DFT results

beta-quartz O₂Si, -1.2% (0001) biaxial strain by DFT (PBEsol) => mean electron effective mass 0.52 m_e; vs measured: O2Si (amorphous): electron mass = 0.5 m_e (film, tunnelling effective mass, thermally grown thin oxide, Fowler-Nordheim tunnelling)
ordered Cd₀.₅Hg₀.₅Br₂, two-dimensional (2D) nanosheet by GLLB-SC => mean electron effective mass 0.58 m_e
hexagonal C₂HfSi (P6₃mc, #186) by DFT (PBEsol) => mean electron effective mass 0.31 m_e
α-BrNZr, -0.8% (001) biaxial strain by PBE+D3(BJ) => mean electron effective mass 0.49 m_e
laffittite (AgAsHgS₃) by LAK => mean electron effective mass 0.65 m_e
monoclinic GeO₆Ti₂ (C2, #5) by DFT (PBE) (remark: doubtful) => mean electron effective mass 1.84 m_e
orthorhombic LiNa₃S₄Zn₂ (Imm2, #44), at 20 GPa by DFT-LDA => mean electron effective mass 0.30 m_e
orthorhombic AlAsInP (Pmm2, #25), ε = +2% along [100], all other strain components zero by MS2 (remark: doubtful) => mean electron effective mass 0.14 m_e